* In₃Ga₃B₂N₈ (space group P3m1): MACE-MPA-0 (machine-learned potential) volume per atom 12 Å^3/atom
* LaScCu₂O₄ (space group C2/m): PBE volume per atom 16 Å^3/atom